Computed values

- InN(000-1) with adsorbed H, reaction InCH3(g) + H* → InH(CH3)* (insertion in a surface bond) at a surface N atom, H on 3 of every 4 surface atoms, 1.30 nm² slab cell: r²SCAN+rVV10 new In-N bond length in the product 2.29 Å, new In-H bond length in the product 1.75 Å